Computed values

Calculations on CsKSc8Zr6N16 in P2/m with r2SCAN yield a formation energy of -1.89 eV atom⁻¹. With r2SCAN, we obtain for BGeRh4 in Pnma, orthorhombic a formation energy of -0.31 eV atom⁻¹. With r2SCAN, we obtain for AlBe2LiTe4 in I-42m, tetragonal a formation energy of -0.62 eV atom⁻¹. Calculations on Ba3IrO6 in P21/c with r2SCAN+rVV10 yield a formation energy of -2.32 eV atom⁻¹. Calculations on La5N20NaO2Si12 in P4, tetragonal with HSE06 yield a formation energy of -1.45 eV atom⁻¹. Calculations on AuLi2Sn in F-43m, cubic with r2SCAN yield a formation energy of -0.55 eV atom⁻¹. With r2SCAN, we obtain for Mg4Pt9Rh3 in Pm-3m, cubic a formation energy of -0.53 eV atom⁻¹. With r2SCAN+rVV10, we obtain for PbSb2(AsPO7)2(PO4)2 in R-3 a formation energy of -1.75 eV atom⁻¹.